DFT results

Compound & Space group & System & Theory & Remark & Result \\
\hline
ordered Hf0.5Zr0.5O2 & Pc & vacancy–Y complex (V_O–Y_Hf), alloy with ordered site occupancies, energetically preferred defect structure taken separately for each charge & hybrid DFT (HSE06) & not checked against measurements & change in defect formation energy at -1.5% volumetric strain under hydrostatic deformation, charge state +1, Fermi level at the VBM 106 meV; change in defect formation energy at +1.5% volumetric strain under hydrostatic deformation, charge state +1, Fermi level at the VBM -111 meV; change in defect formation energy at -2% biaxial strain in the (001) plane for charge state +1, with the Fermi level at the VBM 88 meV; change in defect formation energy at +2% biaxial strain in the (001) plane for charge state +1, with the Fermi level at the VBM -133 meV; strain-induced shift in formation energy for charge state q = +1 with E_F at the valence band maximum, uniaxial stress along [100], ε = -1% 28 meV; strain-induced shift in formation energy for charge state q = +1 with E_F at the valence band maximum, uniaxial stress along [100], ε = +1% -35 meV \\
ZrSiO4 & I4_1/amd & Y–P complex (Y_Zr–P_Si), global-minimum configuration found for each charge state & hybrid DFT (HSE06) & not checked against measurements & change in defect formation energy at -1.5% volumetric strain under hydrostatic deformation, charge state 0 134 meV; change in defect formation energy at +1.5% volumetric strain under hydrostatic deformation, charge state 0 -135 meV; formation energy at -2% (001) biaxial strain relative to the unstrained crystal, q = 0 333 meV; formation energy at +2% (001) biaxial strain relative to the unstrained crystal, q = 0 -326 meV; strain-induced shift in formation energy for the lowest-energy defect orientation, uniaxial stress along [100], -1% strain, q = 0 79 meV; strain-induced shift in formation energy for the lowest-energy defect orientation, uniaxial stress along [100], +1% strain, q = 0 -80 meV \\
CaF2 & Fm-3m & La on Ca's site next to Na on Ca's site, in its lowest form at each charge & hybrid DFT (HSE06) & the supercell may bias an open shell's anisotropy; not checked against measurements & change in defect formation energy at -1.5% volumetric strain under hydrostatic deformation, charge state +1, Fermi level at the VBM 99 meV; change in defect formation energy at +1.5% volumetric strain under hydrostatic deformation, charge state +1, Fermi level at the VBM -100 meV; change in defect formation energy at -2% biaxial strain in the (001) plane, most favorable orientation, charge state +1, Fermi level at the VBM 203 meV; change in defect formation energy at +2% biaxial strain in the (001) plane, most favorable orientation, charge state +1, Fermi level at the VBM -175 meV; formation enthalpy change of the defect in charge state +1 with uniaxial loading along [110] to -1% strain, preferred orientation, Fermi energy at the valence-band edge 24 meV; formation enthalpy change of the defect in charge state +1 with uniaxial loading along [110] to +1% strain, preferred orientation, Fermi energy at the valence-band edge -22 meV \\
BN & F-43m & C on N's site next to Mg on B's site, in its lowest form at each charge & hybrid DFT (HSE06) & not checked against measurements & change in defect formation energy at -1.5% volumetric strain under hydrostatic deformation, charge state +1, Fermi level at the VBM 445 meV; change in defect formation energy at +1.5% volumetric strain under hydrostatic deformation, charge state +1, Fermi level at the VBM -443 meV; change in defect formation energy at -2% biaxial strain in the (001) plane, most favorable orientation, charge state +1, Fermi level at the VBM 621 meV; change in defect formation energy at +2% biaxial strain in the (001) plane, most favorable orientation, charge state +1, Fermi level at the VBM -960 meV; formation enthalpy change of the defect in charge state +1 with uniaxial loading along [110] to -1% strain, preferred orientation, Fermi energy at the valence-band edge 141 meV; formation enthalpy change of the defect in charge state +1 with uniaxial loading along [110] to +1% strain, preferred orientation, Fermi energy at the valence-band edge -289 meV \\